Simulation summary

| Formula | Space group | Theory | Result |
|---|---|---|---|
| BF6NO | Cm | optB86b-vdW | volume 13 Å^3/atom |
| KLuSe2 | R-3m | r²SCAN | magnetization M 0.0 μB per atom |
| NOY2 | R-3m | phonons alone in r2SCAN, at 300 K | r2SCAN electron mean free path at room temperature 8.9 nm |
| BaPTe3 | P21/c | r2SCAN+rVV10 | formation enthalpy -0.9 eV per atom |
| BaF4Pb | P4/mmm | r²SCAN | ε_s 55 |
| Bi3Cl2IS | C2/m | HSE | calculated VBM–CBM gap 0.9 eV |
| AuSb3 | R-3m | linear response in PBEsol | electron-phonon mass enhancement parameter λ 0.82 |
| BSiV | Cmcm | GGA-PBEsol | square-wire resistivity ρ (w = 8 nm, T = 300 K) 22.5 μΩ·cm |
| Zr2VO5(PO4) | Aem2 | GGA-PBEsol | electronic dielectric constant 4.05; frequency of the softest optical mode at the Brillouin-zone center 45 1/cm; highest optical phonon frequency for q → 0 including the nonanalytic term 1253 1/cm; max. principal BEC of Zr 7.36 e; greatest of the three principal refractive indices 2.10 |
| F6K2Sn | P-3m1 | r2SCAN, of the electrons alone, at long wavelengths | refractive index (RI) 1.435; Δn 0.012 |
| ClF2Rb | I4/mcm | r2SCAN+rVV10 | magnetization M 0.0 μB per atom |
| B4Ir3Rh2Sr2 | F222 | linear response in r2SCAN | electron-phonon mass enhancement parameter λ 0.78 |
| O12P2PbSiSn4 | Cc | r2SCAN+rVV10 | calculated VBM–CBM gap 3.8 eV |
| Cl4Po | I41/amd | r²SCAN | magnetization M 0.0 μB per atom |
| MoZn2 | Cmcm | r²SCAN | theoretical density 8.62 g cm⁻³; energy above the convex hull of competing phases 199 meV/atom; cohesive energy 2.71 eV per atom; electronic density of states at the Fermi level N(E_F) 0.30 per eV per atom |
| LiSc2Tc | Fm-3m | r²SCAN | formation enthalpy -0.1 eV per atom |